{"formula": "trigonal AcAlMoO₆", "sg": "#149", "xc": "r2SCAN shifted to the HSE06 gap", "absorption threshold for vertical transitions at α = 1 μm⁻¹ [eV]": 4.09, "calculated excess of the optical onset over the energy gap [eV]": 0.57, "absorption threshold for vertical transitions at α = 10 μm⁻¹ [eV]": 4.33, "direct contribution to the absorption coefficient at 589 nm [per μm]": 0.00, "ideal solar conversion efficiency of a 0.5 micron thick PV cell without phonon-assisted absorption [%]": 0.1}
{"formula": "tetragonal FeVO₄", "sg": "#82", "xc": "r2SCAN + spin-orbit coupling", "magnetocrystalline anisotropy energy per unit volume [MJ/m³]": -0.070, "magnetocrystalline anisotropy (MCA) [meV per magnetic atom]": -0.057}
{"formula": "Fe4OF7", "sg": "P21", "xc": "r2SCAN+U shifted to the HSE06 gap", "zero-frequency electronic refractive index": 1.70, "electronic contribution to the dielectric constant": 2.89, "optical constant n at 589 nm": 1.76, "long-wavelength birefringence": 0.140, "birefringence Δn at 589 nm": 0.230, "absorption threshold for vertical transitions at α = 1 μm⁻¹ [eV]": 2.16}
{"formula": "monoclinic CaMg₄V₃O₁₂", "sg": "#9", "xc": "r2SCAN+U", "shear modulus of elasticity [GPa]": 62.2, "Young's modulus [GPa]": 160, "Poisson ratio": 0.28, "density [g/cc]": 3.51, "bulk modulus under hydrostatic loading [GPa]": 122, "universal anisotropy index A^U": 0.08}
{"formula": "tetragonal RaBe₂P₂", "sg": "#139", "xc": "r2SCAN meta-GGA", "effective mass of holes in the a–b plane [m₀]": 0.34, "mh* along c [m₀]": 1.1}
{"formula": "BaCa2CuF8", "sg": "P-1", "xc": "r2SCAN meta-GGA", "electron effective mass for density of states calculations [m₀]": 23, "conduction band effective density of states Nc at room temperature [cm^-3]": 2.7e+21, "energy difference from the first conduction band to the next with the same spin [eV]": 3.07, "m*_DOS,h [m₀]": 30, "valence band effective density of states Nv at room temperature [cm^-3]": 4.1e+21, "energy offset ΔE to the next same-spin valence band [eV]": 0.00}
{"formula": "orthorhombic LaYZr₂O₇", "sg": "#74", "xc": "r2SCAN meta-GGA", "shear modulus of elasticity [GPa]": 92.6, "Young's modulus [GPa]": 236, "Poisson ratio": 0.27, "density [g/cc]": 5.73, "bulk modulus under hydrostatic loading [GPa]": 173, "universal anisotropy index A^U": 0.01}
{"formula": "rhombohedral Sr₄Rh₉Ga₅", "sg": "#166", "xc": "r2SCAN meta-GGA", "Im ε_inter at ħω = 3 eV": 7.1, "Im ε_inter at ħω = 5 eV": 5.4}
{"formula": "monoclinic Zr₄CoPdP₂", "sg": "#6", "xc": "r2SCAN meta-GGA", "elastic constant C44 [GPa]": 103, "elastic constant C55 [GPa]": 77.0, "elastic constant C66 [GPa]": 92.2, "elastic constant C15 [GPa]": -10.6, "elastic constant C25 [GPa]": 6.7, "elastic constant C35 [GPa]": -5.4}
{"formula": "monoclinic Pd₂Au₃Bi₄", "sg": "#12", "xc": "r2SCAN meta-GGA", "reflectivity (450 nm) [%]": 56, "reflectivity (550 nm) [%]": 59, "reflectivity (633 nm) [%]": 60, "reflectivity (650 nm) [%]": 60}
{"formula": "rhombohedral ScNb₃(PO₄)₆", "sg": "#146", "xc": "r2SCAN meta-GGA", "me* [m₀]": 7.20}
{"formula": "triclinic Ag₈Sb₅As₃S₁₆", "sg": "#1", "xc": "r2SCAN meta-GGA", "electron effective mass for density of states calculations [m₀]": 2.1, "conduction band effective density of states Nc at room temperature [cm^-3]": 7.7e+19, "spacing of the two lowest CBs [eV]": 0.02, "hole effective mass [m₀]": 1.1, "m*_DOS,h [m₀]": 1.6, "valence band effective density of states Nv at room temperature [cm^-3]": 5.3e+19}
{"formula": "Ca2NiPaO6", "sg": "C2/m", "xc": "r2SCAN+U", "Ni 3d electron count per atom (filled states)": 8.0, "VBM-referenced center of mass of the occupied Ni 3d partial DOS [eV]": -3.42, "Pa 6d electron count per atom (filled states)": 1.7, "VBM-referenced center of mass of the occupied Pa 6d partial DOS [eV]": -3.38, "Pa 5f electron count per atom (filled states)": 1.6, "VBM-referenced center of mass of the occupied Pa 5f partial DOS [eV]": -2.00}
{"formula": "tetragonal TmFe₂Ge₂", "sg": "#139", "xc": "r2SCAN meta-GGA", "remark": "metallic, and in good metals electrons carry most of the heat", "Pugh ratio (K/G)": 2.07, "longitudinal sound velocity vL [km s⁻¹]": 4.71, "transverse sound velocity [km s⁻¹]": 2.55, "average sound velocity [km s⁻¹]": 2.85, "T_Debye [K]": 334, "κph,min [W/mK]": 0.85}
{"formula": "HfRh3Zn2", "sg": "P-3m1", "xc": "r2SCAN meta-GGA", "average volume per atom [A^3/atom]": 14}
{"formula": "orthorhombic Zr₆Au₅In", "sg": "#71", "xc": "r2SCAN meta-GGA", "formation energy from the elements [eV/atom]": -0.5}
{"formula": "orthorhombic Eu₄Ge₄O₁₁", "sg": "#35", "xc": "r2SCAN meta-GGA", "Eu 5d electron count per atom (filled states)": 0.9, "Eu 5d-band center vs. EF (occupied states) [eV]": -5.17, "Eu 4f electron count per atom (filled states)": 6.7, "Eu 4f-band center vs. EF (occupied states) [eV]": -0.45, "Ge 4s electron count per atom (filled states)": 0.9, "Ge 4s-band center vs. EF (occupied states) [eV]": -8.04}
{"formula": "monoclinic MnV₂O₆", "sg": "#12", "xc": "r2SCAN+U", "electron effective mass for density of states calculations [m₀]": 7.5, "conduction band effective density of states Nc at room temperature [cm^-3]": 5.1e+20, "energy difference from the first conduction band to the next with the same spin [eV]": 0.01, "absolute energy difference between the majority- and minority-spin conduction band edges [eV]": 0.22, "hole effective mass [m₀]": 7.3, "m*_DOS,h [m₀]": 7.4}
{"formula": "orthorhombic Mg₅BiSb₂", "sg": "#71", "xc": "r2SCAN+rVV10", "real part ε1 of the complex permittivity for 633 nm light": 6.6, "imaginary dielectric function ε2(633 nm)": 16}
{"formula": "triclinic C₉H₁₀ClFO₂S", "sg": "#2", "xc": "r2SCAN+rVV10", "S 3p electron count per atom (filled states)": 2.8, "VBM-referenced center of mass of the occupied S 3p partial DOS [eV]": -4.70, "Cl 3p electron count per atom (filled states)": 5.1, "VBM-referenced center of mass of the occupied Cl 3p partial DOS [eV]": -2.52, "F 2p electron count per atom (filled states)": 5.3, "VBM-referenced center of mass of the occupied F 2p partial DOS [eV]": -5.84}
{"formula": "C6H18N2O10Te2V2", "sg": "P21/c", "xc": "r2SCAN+U+rVV10", "Te 5p electron count per atom (filled states)": 1.8, "VBM-referenced center of mass of the occupied Te 5p partial DOS [eV]": -4.06}
{"formula": "Sc2Zn3Ga", "sg": "Fmmm", "xc": "r2SCAN meta-GGA", "ωp [eV]": 4.22, "vF,rms [×10⁵ m/s]": 4.82, "electrical resistivity times electron MFP [×10⁻¹⁶ Ω m²]": 14.2, "ħω_p,min [eV]": 3.80, "max. plasma freq. [eV]": 4.72, "resistivity scaling figure of merit ρλ for the best axis [×10⁻¹⁶ Ω m²]": 11.4}
{"formula": "GeSe", "sg": "I4/m", "xc": "r2SCAN+rVV10", "shortest Ge–Se bond length [Å]": 2.53}
{"formula": "orthorhombic AgZnIn₂", "sg": "#38", "xc": "r2SCAN meta-GGA", "elastic constant C11 [GPa]": 81.8, "elastic constant C12 [GPa]": 45.3, "elastic constant C13 [GPa]": 52.7, "elastic constant C22 [GPa]": 59.6, "elastic constant C23 [GPa]": 52.8, "elastic constant C33 [GPa]": 114}